Calculated properties

Crystal & System & Method & Remark & C_Q(¹⁷O) [MHz] \\
\hline
amorphous InGaZnO4 & O atom (bonded to 2 In, 1 Ga and 1 Zn; 2.69 Å from the defect) at an O vacancy holding one H (charge -1; as H on metal; the missing O was bonded to 2 In and 2 Zn; nearest metals In at 2.0 Å, Zn at 2.0 Å, In at 2.5 Å, Zn at 2.8 Å and Ga at 3.6 Å) & LAK on r²SCAN geometries & such values missed their lab check; a learned potential made the glass; it may ionize in a larger cell; metals trap two of the electrons, and in HSE06 such forms are almost never as stable as charge +1 & 4.41 \\